[r²SCAN+rVV10] tetragonal Ti2VCN2 (#107), B_{C}, site fraction 1/5: ΔE_sub = 1.03 eV
[LAK] rhombohedral Bi (R-3m), Ge substituting for Bi, 1 in 32 (remark: doubtful: it includes the strain energy of another functional's geometry): ΔE_sub = 0.76 eV
[HSE06+D3(BJ)] Pt4S3Te5 (P3m1), Br substituting for Te (site 2 of 5), 1 in 20: ΔE_sub = 0.85 eV
[GAM] trigonal MgCd5S4Te2 (#156), Sb_{Te} (next to 4 Cd), site fraction 1/8 (remark: doubtful: it includes the strain energy of another functional's geometry): ΔE_sub = 1.30 eV
[HSE06] scheelite-type SrMoO4 (I41/a), Ag substituting for Sr, 1 in 4 (remark: doubtful: it includes the strain energy of another functional's geometry): ΔE_sub = 8.95 eV
[AM05] MgRhSb (F-43m), Ca substituting for Mg, 1 in 8 (remark: doubtful: it includes the strain energy of another functional's geometry): ΔE_sub = -0.15 eV
[PET-OMAD-S (machine-learned potential)] tetragonal Hf2Ge (#140), vanadium substituting for Ge, site fraction 1/8: ΔE_sub = 3.01 eV
[r²SCAN+rVV10] tetragonal RbMgBi (#129), Sb_{Bi}, site fraction 1/8 (remark: doubtful: it includes the strain energy of another functional's geometry): ΔE_sub = -0.32 eV
[PBEsol] monoclinic V2Se3 (#11), Sb_{Se} (3-fold site), site fraction 1/18: ΔE_sub = 1.74 eV
[mBEEF] bixbyite La2O3, W_{La} (site 1 of 2), site fraction 1/16 (remark: doubtful: it includes the strain energy of another functional's geometry): ΔE_sub = 7.91 eV
[BEEF-vdW] Li2ZnSi (P-3m1), Al substituting for Zn, 1 in 18 (remark: doubtful): ΔE_sub = 0.27 eV
[r²SCAN+rVV10] rhombohedral LaGaO3 (R-3c), Cr substituting for Ga, 1 in 8: ΔE_sub = -1.02 eV
[r²SCAN+rVV10] monoclinic RhCuSe4 (#10), Mn_{Cu}, site fraction 1/4 (remark: doubtful: it includes the strain energy of another functional's geometry): ΔE_sub = -1.05 eV
[r²SCAN] 3R-CuInO2, Na_{Cu}, site fraction 1/13: ΔE_sub = -1.45 eV
[BEEF-vdW] CoPtSe4, Ga_{Co} in a sheet, site fraction 1/6 (remark: doubtful: it includes the strain energy of another functional's geometry): ΔE_sub = -0.28 eV
[PBEsol] Ge2N2O (Cmc21), Br substituting for N, 1 in 16: ΔE_sub = 3.71 eV
[PBEsol] orthorhombic Sr2PdZn3Ga4 (#21), Sn_{Zn} (5-fold site), site fraction 1/9: ΔE_sub = -0.14 eV
[PBEsol] cubic LaYAl2 (#225), Ni_{Al}, site fraction 1/16 (remark: doubtful): ΔE_sub = 0.90 eV
[AM05] orthorhombic SrCuInS3 (#63), Br_{S} (5-fold site), site fraction 1/18 (remark: doubtful: it includes the strain energy of another functional's geometry): ΔE_sub = -0.01 eV
[r²SCAN+SOC] rhombohedral TaRe3S4Te4 (#160), vanadium substituting for Ta, site fraction 1/4 (remark: doubtful: it includes the strain energy of another functional's geometry): ΔE_sub = 0.02 eV
[r²SCAN] D03 Fe3Ge, Cd_{Fe} (next to 8 Fe), site fraction 1/24 (remark: doubtful: it includes the strain energy of another functional's geometry): ΔE_sub = 2.61 eV
[r²SCAN] tetragonal Sr2PdAg (#123), K_{Sr}, site fraction 1/16: ΔE_sub = 1.01 eV
[PBEsol] monoclinic Cd2SeTe (#8), Al_{Cd} (site 3 of 4), site fraction 1/16: ΔE_sub = 0.52 eV
[HSE06] HfPd5Al (P4/mmm), Au substituting for Pd (12-fold site), 1 in 20: ΔE_sub = 0.59 eV